Simulation summary

α-quartz GeO2 [P3121], Zn migration by the interstitial mechanism, path: the lowest for long-range travel along one line, charge +2
functional: PBEsol
remark: a rival form or path lies close; not checked against measurements
ΔV$_m$ (> 0 if the migration barrier rises under compression): -1.5 Å³
dE_m/dε for in-plane biaxial strain, (001) plane (ε > 0 in tension): -3 meV/%
minimum strain derivative of the migration barrier over orientations, uniaxial stress along [100] (tensile strain positive): -15 meV/%
upper limit over orientations of the slope of hopping barrier versus tensile strain, uniaxial loading along [100]: 26 meV/%

silver [Fm$\bar{3}$m], vacancy-assisted diffusion of substitutional aluminum on silver sites, path: the lowest for long-range travel
functional: RPBE
remark: a rival form or path lies close; the same calculation in PBEsol missed its lab check
ΔV$_m$ (> 0 if the migration barrier rises under compression): 3.1 Å³
biaxial strain sensitivity of the activation energy for migration, (111) plane, tension positive, signed minimum over orientations: -20 meV/%
maximum ∂E$_m$/∂ε$_{biax}$ over orientations, (111) plane, tensile strain positive: -7 meV/%
minimum strain derivative of the migration barrier over orientations, uniaxial stress along [100] (tensile strain positive): -38 meV/%
upper limit over orientations of the slope of hopping barrier versus tensile strain, uniaxial loading along [100]: 15 meV/%

zinc-blende ZnS [F$\bar{4}$3m], Ge$_{\mathrm{i}}$ migration, path: the lowest for long-range travel, charge 0
functional: DD-r2SCAN
remark: a rival form or path lies close; not checked against measurements
ΔV$_m$ (> 0 if the migration barrier rises under compression): -4.4 Å³
biaxial strain sensitivity of the activation energy for migration, (001) plane, tension positive, signed minimum over orientations: 6 meV/%
maximum ∂E$_m$/∂ε$_{biax}$ over orientations, (001) plane, tensile strain positive: 40 meV/%
minimum strain derivative of the migration barrier over orientations, uniaxial stress along [110] (tensile strain positive): -32 meV/%
upper limit over orientations of the slope of hopping barrier versus tensile strain, uniaxial loading along [110]: 73 meV/%